Computed values

| compound | symmetry | functional | result |
|---|---|---|---|
| C12H16N2NiO8 | P-1 | r2SCAN+rVV10 | electron density of states mass 11 m_e; effective density of conduction states at 300 K 8.6e+20 per cm³; distance to the next conduction band of its spin 0.00 eV; distance to the conduction bottom of the other spin 0.02 eV; hole mass 10 m_e; hole density of states mass 6.8 m_e |
| Sr3EuN2I2 | P3m1 | r2SCAN+rVV10 | electron density of states mass 1.5 m_e; effective density of conduction states at 300 K 4.7e+19 per cm³; distance to the next conduction band of its spin 0.49 eV; distance to the conduction bottom of the other spin 0.32 eV; hole density of states mass 24 m_e; effective density of valence states at 300 K 3e+21 per cm³ |
| Tl2Cu3FeTe4 | C222 | r2SCAN+rVV10 | electron density of states mass 0.54 m_e; effective density of conduction states at 300 K 9.9e+18 per cm³; distance to the next conduction band of its spin 0.35 eV; hole mass 0.81 m_e; hole density of states mass 2.6 m_e; effective density of valence states at 300 K 1.1e+20 per cm³ |
| Na2InSn2Cl7 | Imm2 | r2SCAN+rVV10 | electron density of states mass 1.4 m_e; effective density of conduction states at 300 K 4e+19 per cm³; distance to the next conduction band 0.13 eV; hole mass 0.48 m_e; hole density of states mass 1.1 m_e; effective density of valence states at 300 K 2.9e+19 per cm³ |
| PbSn(AsO4)2 | C2/m | DFT-r2SCAN | electron density of states mass 0.50 m_e; effective density of conduction states at 300 K 8.7e+18 per cm³; distance to the next conduction band 1.90 eV; hole mass 4.0 m_e; hole density of states mass 10 m_e; effective density of valence states at 300 K 8.4e+20 per cm³ |
| LiFeF6 | P42nm | r2SCAN+U | electron density of states mass 8.0 m_e; effective density of conduction states at 300 K 5.7e+20 per cm³; distance to the next conduction band of its spin 0.00 eV; distance to the conduction bottom of the other spin 0.30 eV; hole mass 5.5 m_e; hole density of states mass 3.2 m_e |
| KNaZnS2 | C2/c | r2SCAN+rVV10 | electron density of states mass 0.29 m_e; effective density of conduction states at 300 K 4e+18 per cm³; distance to the next conduction band 0.98 eV; hole mass 1.8 m_e; hole density of states mass 2.1 m_e; effective density of valence states at 300 K 7.9e+19 per cm³ |
| Tl2CrPu3O12 | C2/m | DFT-r2SCAN | electron density of states mass 2.2 m_e; effective density of conduction states at 300 K 8.2e+19 per cm³; distance to the next conduction band of its spin 0.07 eV; distance to the conduction bottom of the other spin 0.65 eV; hole mass 3.4 m_e; hole density of states mass 2.8 m_e |